Computed values

HSE12s gives Au5Cu (space group No. 65) an electronic density of states near the Fermi level (within about 0.2 eV) of 0.213 states/eV per atom. r2SCAN+rVV10 predicts that the Nb2RuCo3 (10-10) surface (space group No. 194) (t_film = 12.4 Å) has an electronic density of states near the Fermi level (within about 0.2 eV) of 1.059 states/eV per atom, a spin polarisation near the Fermi level of -16.28 % and a largest local spin magnetic moment μ_spin of 1.808 Bohr magnetons. HSE06 predicts that the (11-20) surface of NiAgCu4Al2 (space group R3m) (6.2 Å film) has an electronic density of states near the Fermi level (within about 0.2 eV) of 0.313 states/eV per atom. r2SCAN gives the NbMo3 (0001) surface (space group No. 166) (t_film = 4.6 Å) an electronic density of states near the Fermi level (within about 0.2 eV) of 1.119 states/eV per atom. optB88-vdW gives the Au4InSnSb2 (100) surface (space group No. 139) (t_film = 5.6 Å) (remark: doubtful) an electronic density of states near the Fermi level (within about 0.2 eV) of 0.543 states/eV per atom. optB88-vdW gives a (100) film of Sc3SiN (about 9 Å thick (on the ordered crystal's own axes), with Ga for the outermost Sc) an electronic density of states near the Fermi level (within about 0.2 eV) of 0.552 states/eV per atom. optB86b-vdW predicts that the (100) surface of ScRu2P2 (space group I4/mmm) (4.0 Å film) has an electronic density of states near the Fermi level (within about 0.2 eV) of 0.853 states/eV per atom. PBEsol predicts that the (110) surface of MnCoCdSi (space group P4mm) (7.8 Å film) has an electronic density of states near the Fermi level (within about 0.2 eV) of 0.676 states/eV per atom, a spin polarisation near the Fermi level of -16.66 % and a largest local spin magnetic moment μ_spin of 2.988 Bohr magnetons. EV93 gives the Ni2Sn3 (0001) surface (space group No. 167) (t_film = 10.9 Å) an electronic density of states near the Fermi level (within about 0.2 eV) of 0.641 states/eV per atom. HISS predicts that Ti3Ta2Ru4Co (space group No. 99) has an electronic density of states near the Fermi level (within about 0.2 eV) of 0.501 states/eV per atom. HSE06 predicts that a (001)-cut slab of Sc3Zr2Co2 (ca. 15 Å thick, in the ordered crystal's own setting, outermost Sc sites occupied by Y) has an electronic density of states near the Fermi level (within about 0.2 eV) of 0.882 states/eV per atom. r2SCAN gives the TaMn2B4 (010) surface (space group No. 71) (t_film = 4.7 Å) an electronic density of states near the Fermi level (within about 0.2 eV) of 0.390 states/eV per atom, a spin polarisation near the Fermi level of -21.62 % and a largest local spin magnetic moment μ_spin of 3.033 Bohr magnetons.